DFT results

crystal  symmetry  system  method  result  lab value
tetragonal Ta$_2$Ru$_3$ intermetallic  No. 139  -  r²SCAN  D(E) averaged from about 0.4 eV below to about 0.4 eV above E$_F$ 0.616 states/eV per atom  -
triclinic titanium tin selenide (Ti$_2$Sn$_3$Se$_{10}$)  No. 2  aluminum-on-tin substitution (site 2 of 2), 1/6 substitution  HSEsol  D(E) averaged from about 0.4 eV below to about 0.4 eV above E$_F$ 0.254 states/eV per atom  -
trigonal cobalt gallium germanide (Co$_2$GaGe$_2$)  No. 164  (0001) surface, film thickness 4.7 Å  GGA-PBEsol  surface energy 1.16 J/m2  -
cooperite (platinum(II) sulfide)  -  sodium-on-platinum substitution, 1/16 substitution  optB86b-vdW  computed largest gap near E$_F$ 0.377 eV; computed E$_{LUMO}$ − E$_{HOMO}$ 0.000 eV  PtS (tetragonal, B17, P42/mmc): band gap 0.64 eV (polycrystal, thermal gap, p-type)